Compound	Space group	Case	Theory	Bulk modulus [GPa]
NiRhW	#12	2/2 SL	SevenNet-0 (machine-learned potential)	278
CaCdSi2O6	P4/mmm	1 + 1 superlattice	MACE-MPA-0 (machine-learned potential)	225
HfRuSc	#47	1/1 SL	PET-OMAD-S (machine-learned potential)	110
NY3Zn	#221	-	PET-MAD-S 1.6 (machine-learned potential)	77
Ca2Co2SiSn	#99	1/1 SL	MACE-MPA-0 (machine-learned potential)	63
TaZrInGa	P4mm	-	HSE	129
K6OSSe	#156	1/1 SL	GGA-PBEsol	21
Ni3Pd3V2	#59	2/2 SL	PET-OMat-S (machine-learned potential)	189